Computed values

Calculations on the gas-phase reaction CuHF⁻ → CuH + F⁻ with ωB97M-V//ωB97X-D3(BJ) (remark: not checked against measurements) yield a dissociation energy at 0 K of 2.97 eV.
With B3LYP-D4/C-PCM with no outer waters, we obtain for Pb(NH₂OH)(H₂O)₅²⁺ (aq) (distorted pentagonal pyramidal, singlet, ligand bound by 1 O on N, protonated at amine N; ligand, in any protonation state: hydroxylamine) a highest harmonic wavenumber of 3842 cm-1.
Calculations on Si_Ga-Cd_Ga in wurtzite GaN (P6₃mc, No. 186) (spin state with total moment 1 μB for defect charge +1 and 0 μB for defect charge 0) with HISS (remark: such values missed their lab check) yield a vertical emission energy if radiative (electron capture at charge +1) of 2.99 eV and a vertical photoionization energy (hole release from charge +1) of 1.07 eV.
With scalar-relativistic r2SCAN, we obtain for the Sc–Ta pair (neutral atoms, isolated) (lowest-lying state found, rV(r)/(Z_1Z_2) in atomic units) (remark: not checked against measurements; lacks spin-orbit coupling, which matters here) a screening function (1.6 Å apart) of 0.000365, a screening function (1.8 Å apart) of 3.04e-06, a screening function (2 Å apart) of -0.000159 and a screening function (2.2 Å apart) of -0.000212.
Calculations on the etch step (*O)3Si(OH) + HF(g) + MeOH(g) → (*O)3SiF + CH3OH(g) + H2O(g) (HF replacing OH, with MeOH as the proton's relay) on hydroxylated low-cristobalite SiO₂(101) with 4.9 non-geminal silanols per nm² (A = 1.63 nm² per surface cell) with transition-state theory on RPBE//r2SCAN+rVV10 (remark: r2SCAN+rVV10 missed its lab check on barriers; the products lie above the transition state) yield a log10 of the rate constant of crossing the barrier in s⁻¹ (from the adsorbed state, 25 °C) of -6.1, a log10 of the rate constant of crossing the barrier in s⁻¹ (from the adsorbed state, 250 °C) of 1.5 and a log10 of the rate constant of crossing the barrier in s⁻¹ (from the adsorbed state, 600 °C) of 5.5.
Calculations on CO adsorbed on Ru(10-15) with optB88-vdW//rev-vdW-DF2 (remark: the same calculation in rev-vdW-DF2 missed its lab check on binding energies) yield a harmonic free energy of adsorption at 10 Pa (200 °C) of -0.82 eV, a harmonic free energy of adsorption at 10 Pa (300 °C) of -0.57 eV and a harmonic free energy of adsorption at 10 Pa (400 °C) of -0.32 eV.
Calculations on TiI₄* on Si-terminated C54-TiSi₂(111) with RPBE//rev-vdW-DF2 (remark: the same calculation in rev-vdW-DF2 missed its lab check; some starts fell apart, so it may be short-lived) yield an adsorption energy (negative if bound) of 0.15 eV and a formation energy (against Ti(s), HI(g) and H2(g)) of -4.22 eV.
Calculations on Mn on Hf's site in monoclinic HfO2 (P21/c) (charge +2, spin 5/2, about C1 symmetry, nucleus: O with 3 Hf at 2.05 to 2.12 Å, 5.23 Å from the atom with the most spin) with HSE06 yield an isotropic ¹⁷O hyperfine coupling a of -2.68 MHz, an axial ¹⁷O hyperfine coupling b (A∥ = a + 2b) of -3.09 MHz, a quadrupole coupling eQVzz/h of ¹⁷O of -0.75 MHz, a field-gradient asymmetry η of 0.86, a net spin on the atom (in its Voronoi cell) of 0.088 electrons and a net s spin on the atom (in its PAW sphere) of 0.002 electrons.